crystal & symmetry & method & remark & mixing enthalpy with respect to Pm3̄m RbBiO₃ and Pm3̄m RbAsO₃ [meV/atom] \\
\hline
Rb₂BiAsO₆ & Fm3̄m, cubic & PBE & doubtful: it includes the strain energy of another functional's geometry & -55.66 \\